Simulation summary

[r²SCAN] Ga2In2P3As (Cmm2): G_VRH = 41.58 GPa, E_Hill = 104.9 GPa, ν (Hill average) = 0.261, empirical Vickers hardness estimate = 6.278 GPa, longitudinal sound speed in the polycrystalline material = 5.207 km/s, speed of sound (shear waves, polycrystal) = 2.961 km/s
[PET-OMat-S (machine-learned potential)] CoRu₂Mo (P-6m2): G_VRH = 110.7 GPa, E_Hill = 285.7 GPa, elastic modulus C11 = 371.7 GPa, elastic modulus C12 = 163.7 GPa, elastic modulus C13 = 142.1 GPa, elastic modulus C33 = 404.1 GPa
[PET-OMat-S (machine-learned potential)] Al₂Au₆Pd₃Ni₅ (C2): G_VRH = 39.23 GPa, E_Hill = 108.7 GPa, highest phonon frequency at q = 0 for the cell used in the calculation = 263.9 cm⁻¹, ΔH_mix relative to Pd₄Au₃Al (I4/mmm) and Ni₄Au₃Al (I4/mmm) = 22.44 meV atom⁻¹, ν (Hill average) = 0.385, longitudinal sound speed in the polycrystalline material = 4.001 km/s
[PBEsol] Ga3AlN3As (Pm): G_VRH = 68.87 GPa, E_Hill = 177.1 GPa, ν (Hill average) = 0.285, empirical Vickers hardness estimate = 10.40 GPa, longitudinal sound speed in the polycrystalline material = 6.502 km/s, speed of sound (shear waves, polycrystal) = 3.562 km/s
[PET-OMat-S (machine-learned potential)] Ni3AuZn2 (P4/mmm): G_VRH = 33.24 GPa, E_Hill = 92.97 GPa, elastic modulus C11 = 154.2 GPa, elastic modulus C12 = 151.7 GPa, elastic modulus C13 = 148.6 GPa, elastic modulus C33 = 170.6 GPa
[PBEsol] Ba2MgB2S6 (C2/m): G_VRH = 16.83 GPa, E_Hill = 44.92 GPa, ν (Hill average) = 0.335, longitudinal sound speed in the polycrystalline material = 4.370 km/s, speed of sound (shear waves, polycrystal) = 2.177 km/s
[SevenNet-0 (machine-learned potential)] HfRh6Al5 (Cmmm): G_VRH = 42.70 GPa, E_Hill = 119.4 GPa, ν (Hill average) = 0.398, longitudinal sound speed in the polycrystalline material = 5.277 km/s, speed of sound (shear waves, polycrystal) = 2.171 km/s, elastic-constant Debye temperature T_D = 302.0 K
[SevenNet-l3i5 (machine-learned potential)] Al₂Ga₈N₄As₅P (Pm): G_VRH = 27.30 GPa, E_Hill = 73.81 GPa, highest phonon frequency at q = 0 for the cell used in the calculation = 590.7 cm⁻¹, ΔH_mix relative to Ga₄AlN₂P₃ (R3m) and Ga₄AlN₂As₃ (R3m) = 5.116 meV atom⁻¹, ν (Hill average) = 0.352, empirical Vickers hardness estimate = 4.123 GPa
[PET-OMAD-S (machine-learned potential)] Pt₂AsN₃ (P2₁): G_VRH = 74.16 GPa, E_Hill = 190.1 GPa, highest phonon frequency at q = 0 for the cell used in the calculation = 791.7 cm⁻¹, ν (Hill average) = 0.281, longitudinal sound speed in the polycrystalline material = 4.510 km/s, speed of sound (shear waves, polycrystal) = 2.487 km/s
[SevenNet-l3i5 (machine-learned potential)] NiPt₂Ru₃ (P3m1): G_VRH = 68.38 GPa, E_Hill = 189.0 GPa, elastic modulus C11 = 362.7 GPa, elastic modulus C12 = 229.7 GPa, elastic modulus C13 = 205.9 GPa, elastic modulus C33 = 402.5 GPa
[PBEsol] MnCs₂Br₆ (Fm-3m): G_VRH = 6.34 GPa, E_Hill = 16.03 GPa, elastic modulus C11 = 17.55 GPa, elastic modulus C12 = 8.22 GPa, elastic modulus C44 = 7.79 GPa, highest spin moment of any atom = 2.958 μB
[MACE-MPA-0 (machine-learned potential)] Ti3Co2Al (P4/mmm): G_VRH = 57.21 GPa, E_Hill = 152.8 GPa, elastic modulus C11 = 230.3 GPa, elastic modulus C12 = 98.29 GPa, elastic modulus C13 = 124.8 GPa, elastic modulus C33 = 240.8 GPa
[Stillinger-Weber (force field)] ordered Hg₀.₂₅Zn₀.₇₅Se₀.₇₅Te₀.₂₅ (Pm): G_VRH = 27.48 GPa, E_Hill = 72.42 GPa, ν (Hill average) = 0.318
[MACE-MPA-0 (machine-learned potential)] ordered Sr₀.₅Ca₂.₅Zn₂Ga (P3m1): G_VRH = 22.17 GPa, E_Hill = 53.25 GPa, highest phonon frequency at q = 0 for the cell used in the calculation = 165.4 cm⁻¹, ΔH_mix relative to Ca₃Zn₂Ga (P-3m1) and Sr₃Zn₂Ga (P-3m1) = 8.676 meV atom⁻¹, ν (Hill average) = 0.201, longitudinal sound speed in the polycrystalline material = 4.007 km/s
[MACE-MPA-0 (machine-learned potential)] LaZn3Si (I4mm): G_VRH = 45.65 GPa, E_Hill = 113.9 GPa, elastic modulus C11 = 131.4 GPa, elastic modulus C12 = 32.12 GPa, elastic modulus C13 = 58.72 GPa, elastic modulus C33 = 115.2 GPa
[MACE-MPA-0 (machine-learned potential)] Li3AlGa2O6 (Cm): G_VRH = 40.99 GPa, E_Hill = 105.8 GPa, highest phonon frequency at q = 0 for the cell used in the calculation = 835.9 cm⁻¹, ΔH_mix relative to LiAlO₂ (R3m) and LiGaO₂ (R3m) = -4.983 meV atom⁻¹, ν (Hill average) = 0.291, longitudinal sound speed in the polycrystalline material = 6.244 km/s